First-principles data

r2SCAN with spin–orbit coupling + Boltzmann transport with a constant mean free path gives LuAuAl (P-62m) (r2SCAN structure) (remark: not checked against measurements) an orbital MR (B ⊥ I, Bλ = 100 T nm, three-axis average) of 1.6 %, an orbital MR (B ⊥ I, Bλ = 1000 T nm, three-axis average) of 36 %, a longitudinal orbital magnetoresistance Δρ/ρ at Bℓ = 100 T nm, averaged over three axes of 0.61 % and a longitudinal orbital magnetoresistance Δρ/ρ at Bℓ = 1000 T nm, averaged over three axes of 13 %.
r2SCAN + Boltzmann transport with a constant mean free path gives monoclinic cobalt diantimonide (r2SCAN structure, axes b < a < c) (remark: not checked against measurements) an orbital MR (B ⊥ I, Bλ = 100 T nm, three-axis average) of 2.9 %, an orbital MR (B ⊥ I, Bλ = 1000 T nm, three-axis average) of 140 %, a longitudinal orbital magnetoresistance Δρ/ρ at Bℓ = 100 T nm, averaged over three axes of 0.89 % and a longitudinal orbital magnetoresistance Δρ/ρ at Bℓ = 1000 T nm, averaged over three axes of 19 %.
r2SCAN + Boltzmann transport with a constant mean free path predicts that B2 nickel monoaluminide (r2SCAN structure) (remark: not checked against measurements) has an orbital MR (B ⊥ I, Bλ = 100 T nm, three-axis average) of 0.45 %, an orbital MR (B ⊥ I, Bλ = 1000 T nm, three-axis average) of 12 %, a longitudinal orbital magnetoresistance Δρ/ρ at Bℓ = 100 T nm, averaged over three axes of 0.11 % and a longitudinal orbital magnetoresistance Δρ/ρ at Bℓ = 1000 T nm, averaged over three axes of 4.8 %.
HSE06 + Boltzmann transport with a constant mean free path predicts that LaAuBi2 (P4/nmm) (r2SCAN structure) (remark: not checked against measurements; without dispersion, so weakly bound layers or chains may lie too far apart) has an orbital MR (B ⊥ I, Bλ = 100 T nm, three-axis average) of 2.9 %, an orbital MR (B ⊥ I, Bλ = 1000 T nm, three-axis average) of 74 %, a longitudinal orbital magnetoresistance Δρ/ρ at Bℓ = 100 T nm, averaged over three axes of 1.5 % and a longitudinal orbital magnetoresistance Δρ/ρ at Bℓ = 1000 T nm, averaged over three axes of 22 %.
r2SCAN + Boltzmann transport with a constant mean free path gives CaRh6As4 (P-6m2) (r2SCAN structure) (remark: not checked against measurements) an orbital MR (B ⊥ I, Bλ = 100 T nm, three-axis average) of 1.4 %, an orbital MR (B ⊥ I, Bλ = 1000 T nm, three-axis average) of 43 %, a longitudinal orbital magnetoresistance Δρ/ρ at Bℓ = 100 T nm, averaged over three axes of 0.85 % and a longitudinal orbital magnetoresistance Δρ/ρ at Bℓ = 1000 T nm, averaged over three axes of 17 %.
HSE06 + Boltzmann transport with a constant mean free path predicts that hexagonal Zr6CoAs2 (P-62m) (r2SCAN structure) (remark: not checked against measurements) has an orbital MR (B ⊥ I, Bλ = 100 T nm, three-axis average) of 0.89 %, an orbital MR (B ⊥ I, Bλ = 1000 T nm, three-axis average) of 33 %, a longitudinal orbital magnetoresistance Δρ/ρ at Bℓ = 100 T nm, averaged over three axes of 0.52 % and a longitudinal orbital magnetoresistance Δρ/ρ at Bℓ = 1000 T nm, averaged over three axes of 20 %.
LAK + Boltzmann transport with a constant mean free path gives hexagonal Zr5Ir3 (P6_3/mcm) (r2SCAN structure) (remark: not checked against measurements) an orbital MR (B ⊥ I, Bλ = 100 T nm, three-axis average) of 5.3 %, an orbital MR (B ⊥ I, Bλ = 1000 T nm, three-axis average) of 97 %, a longitudinal orbital magnetoresistance Δρ/ρ at Bℓ = 100 T nm, averaged over three axes of 2.7 % and a longitudinal orbital magnetoresistance Δρ/ρ at Bℓ = 1000 T nm, averaged over three axes of 32 %.
r2SCAN + Boltzmann transport with a constant mean free path predicts that hexagonal Y5Ge3 (P6_3/mcm) (r2SCAN structure) (remark: not checked against measurements) has an orbital MR (B ⊥ I, Bλ = 100 T nm, three-axis average) of 2.0 %, an orbital MR (B ⊥ I, Bλ = 1000 T nm, three-axis average) of 42 %, a longitudinal orbital magnetoresistance Δρ/ρ at Bℓ = 100 T nm, averaged over three axes of 0.87 % and a longitudinal orbital magnetoresistance Δρ/ρ at Bℓ = 1000 T nm, averaged over three axes of 13 %.
LAK + Boltzmann transport with a constant mean free path gives Na2PdH2 (I4/mmm) (r2SCAN structure) (remark: not checked against measurements) an orbital MR (B ⊥ I, Bλ = 100 T nm, three-axis average) of 3.0 %, an orbital MR (B ⊥ I, Bλ = 1000 T nm, three-axis average) of 140 %, a longitudinal orbital magnetoresistance Δρ/ρ at Bℓ = 100 T nm, averaged over three axes of 1.0 % and a longitudinal orbital magnetoresistance Δρ/ρ at Bℓ = 1000 T nm, averaged over three axes of 8.9 %.
HSE06 + Boltzmann transport with a constant mean free path predicts that orthorhombic PdSn3 (Cmce) (r2SCAN structure, axes b < c < a) (remark: not checked against measurements) has an orbital MR (B ⊥ I, Bλ = 100 T nm, three-axis average) of 5.0 %, an orbital MR (B ⊥ I, Bλ = 1000 T nm, three-axis average) of 85 %, a longitudinal orbital magnetoresistance Δρ/ρ at Bℓ = 100 T nm, averaged over three axes of 2.6 % and a longitudinal orbital magnetoresistance Δρ/ρ at Bℓ = 1000 T nm, averaged over three axes of 30 %.
r2SCAN with spin–orbit coupling + Boltzmann transport with a constant mean free path gives 1T-tantalum carbosulfide (P-3m1) (r2SCAN structure) (remark: not checked against measurements; without dispersion, so weakly bound layers or chains may lie too far apart) an orbital MR (B ⊥ I, Bλ = 100 T nm, three-axis average) of 1.8 %, an orbital MR (B ⊥ I, Bλ = 1000 T nm, three-axis average) of 58 %, a longitudinal orbital magnetoresistance Δρ/ρ at Bℓ = 100 T nm, averaged over three axes of 1.6 % and a longitudinal orbital magnetoresistance Δρ/ρ at Bℓ = 1000 T nm, averaged over three axes of 26 %.
PBEsol + Boltzmann transport with a constant mean free path gives hexagonal LuRh3B2 (P6/mmm) (r2SCAN structure) (remark: not checked against measurements) an orbital MR (B ⊥ I, Bλ = 100 T nm, three-axis average) of 1.5 %, an orbital MR (B ⊥ I, Bλ = 1000 T nm, three-axis average) of 49 %, a longitudinal orbital magnetoresistance Δρ/ρ at Bℓ = 100 T nm, averaged over three axes of 0.69 % and a longitudinal orbital magnetoresistance Δρ/ρ at Bℓ = 1000 T nm, averaged over three axes of 15 %.
HSE06 + Boltzmann transport with a constant mean free path gives cubic BaPtP (P2_13) (r2SCAN structure) (remark: not checked against measurements) an orbital MR (B ⊥ I, Bλ = 100 T nm, three-axis average) of 2.6 %, an orbital MR (B ⊥ I, Bλ = 1000 T nm, three-axis average) of 150 %, a longitudinal orbital magnetoresistance Δρ/ρ at Bℓ = 100 T nm, averaged over three axes of 0.75 % and a longitudinal orbital magnetoresistance Δρ/ρ at Bℓ = 1000 T nm, averaged over three axes of 9.4 %.
r2SCAN + Boltzmann transport with a constant mean free path gives Ru2Al3 (I4/mmm) (r2SCAN structure) (remark: not checked against measurements) an orbital MR (B ⊥ I, Bλ = 100 T nm, three-axis average) of 0.70 %, an orbital MR (B ⊥ I, Bλ = 1000 T nm, three-axis average) of 25 %, a longitudinal orbital magnetoresistance Δρ/ρ at Bℓ = 100 T nm, averaged over three axes of 0.14 % and a longitudinal orbital magnetoresistance Δρ/ρ at Bℓ = 1000 T nm, averaged over three axes of 7.2 %.
PBEsol + Boltzmann transport with a constant mean free path gives hexagonal Sc5Pt9Si7 (P-6) (r2SCAN structure) (remark: not checked against measurements) an orbital MR (B ⊥ I, Bλ = 100 T nm, three-axis average) of 1.1 %, an orbital MR (B ⊥ I, Bλ = 1000 T nm, three-axis average) of 51 %, a longitudinal orbital magnetoresistance Δρ/ρ at Bℓ = 100 T nm, averaged over three axes of 0.55 % and a longitudinal orbital magnetoresistance Δρ/ρ at Bℓ = 1000 T nm, averaged over three axes of 23 %.
PBEsol + Boltzmann transport with a constant mean free path gives orthorhombic CsHg2 (Imma) (r2SCAN structure, axes a < b < c) (remark: not checked against measurements) an orbital MR (B ⊥ I, Bλ = 100 T nm, three-axis average) of 2.7 %, an orbital MR (B ⊥ I, Bλ = 1000 T nm, three-axis average) of 54 %, a longitudinal orbital magnetoresistance Δρ/ρ at Bℓ = 100 T nm, averaged over three axes of 1.7 % and a longitudinal orbital magnetoresistance Δρ/ρ at Bℓ = 1000 T nm, averaged over three axes of 27 %.
PBEsol + Boltzmann transport with a constant mean free path predicts that tetragonal MgPt5P (P4/mmm) (r2SCAN structure) (remark: not checked against measurements) has an orbital MR (B ⊥ I, Bλ = 100 T nm, three-axis average) of 1.3 %, an orbital MR (B ⊥ I, Bλ = 1000 T nm, three-axis average) of 28 %, a longitudinal orbital magnetoresistance Δρ/ρ at Bℓ = 100 T nm, averaged over three axes of 0.35 % and a longitudinal orbital magnetoresistance Δρ/ρ at Bℓ = 1000 T nm, averaged over three axes of 11 %.
r2SCAN + Boltzmann transport with a constant mean free path gives hexagonal ZrPtGa (P-62c) (r2SCAN structure) (remark: not checked against measurements) an orbital MR (B ⊥ I, Bλ = 100 T nm, three-axis average) of 1.8 %, an orbital MR (B ⊥ I, Bλ = 1000 T nm, three-axis average) of 61 %, a longitudinal orbital magnetoresistance Δρ/ρ at Bℓ = 100 T nm, averaged over three axes of 0.77 % and a longitudinal orbital magnetoresistance Δρ/ρ at Bℓ = 1000 T nm, averaged over three axes of 21 %.
PBEsol + Boltzmann transport with a constant mean free path predicts that tetragonal Hf2Ga (I4/mcm) (r2SCAN structure) (remark: not checked against measurements) has an orbital MR (B ⊥ I, Bλ = 100 T nm, three-axis average) of 2.3 %, an orbital MR (B ⊥ I, Bλ = 1000 T nm, three-axis average) of 43 %, a longitudinal orbital magnetoresistance Δρ/ρ at Bℓ = 100 T nm, averaged over three axes of 1.1 % and a longitudinal orbital magnetoresistance Δρ/ρ at Bℓ = 1000 T nm, averaged over three axes of 19 %.
LAK + Boltzmann transport with a constant mean free path gives hexagonal Mg2Tl (P-62m) (r2SCAN structure) (remark: not checked against measurements) an orbital MR (B ⊥ I, Bλ = 100 T nm, three-axis average) of 2.8 %, an orbital MR (B ⊥ I, Bλ = 1000 T nm, three-axis average) of 53 %, a longitudinal orbital magnetoresistance Δρ/ρ at Bℓ = 100 T nm, averaged over three axes of 0.93 % and a longitudinal orbital magnetoresistance Δρ/ρ at Bℓ = 1000 T nm, averaged over three axes of 16 %.
r2SCAN + Boltzmann transport with a constant mean free path gives CaGaGe (P63/mmc) (r2SCAN structure) (remark: not checked against measurements) an orbital MR (B ⊥ I, Bλ = 100 T nm, three-axis average) of 1.1 %, an orbital MR (B ⊥ I, Bλ = 1000 T nm, three-axis average) of 45 %, a longitudinal orbital magnetoresistance Δρ/ρ at Bℓ = 100 T nm, averaged over three axes of 0.36 % and a longitudinal orbital magnetoresistance Δρ/ρ at Bℓ = 1000 T nm, averaged over three axes of 12 %.
LAK + Boltzmann transport with a constant mean free path predicts that hexagonal Zr5Pb3Te (P6_3/mcm) (r2SCAN structure) (remark: not checked against measurements) has an orbital MR (B ⊥ I, Bλ = 100 T nm, three-axis average) of 3.7 %, an orbital MR (B ⊥ I, Bλ = 1000 T nm, three-axis average) of 130 %, a longitudinal orbital magnetoresistance Δρ/ρ at Bℓ = 100 T nm, averaged over three axes of 1.7 % and a longitudinal orbital magnetoresistance Δρ/ρ at Bℓ = 1000 T nm, averaged over three axes of 41 %.
PBEsol + Boltzmann transport with a constant mean free path predicts that orthorhombic NbIrSi (Pnma) (r2SCAN structure, axes b < a < c) (remark: not checked against measurements) has an orbital MR (B ⊥ I, Bλ = 100 T nm, three-axis average) of 2.0 %, an orbital MR (B ⊥ I, Bλ = 1000 T nm, three-axis average) of 71 %, a longitudinal orbital magnetoresistance Δρ/ρ at Bℓ = 100 T nm, averaged over three axes of 0.82 % and a longitudinal orbital magnetoresistance Δρ/ρ at Bℓ = 1000 T nm, averaged over three axes of 18 %.
r2SCAN with spin–orbit coupling + Boltzmann transport with a constant mean free path predicts that filled beta-Mn-type Mo3Pd2N (r2SCAN structure) (remark: not checked against measurements) has an orbital MR (B ⊥ I, Bλ = 100 T nm, three-axis average) of 4.4 %, an orbital MR (B ⊥ I, Bλ = 1000 T nm, three-axis average) of 95 %, a longitudinal orbital magnetoresistance Δρ/ρ at Bℓ = 100 T nm, averaged over three axes of 2.3 % and a longitudinal orbital magnetoresistance Δρ/ρ at Bℓ = 1000 T nm, averaged over three axes of 23 %.